With r²SCAN, we obtain for monoclinic Li2NbO3 (C2/m, no. 12) a shear modulus μ of 71.2 GPa, a Young modulus of 177 GPa, a Poisson coefficient of 0.24, a density of 4.49 g/cm^3, an inverse volume compressibility of 112 GPa and a Ranganathan–Ostoja-Starzewski anisotropy index of 1.4.

Calculations on orthorhombic RbPt2F11 (Ibam, no. 72) with r²SCAN yield an E_coh (SOC) of 3.17 eV/atom.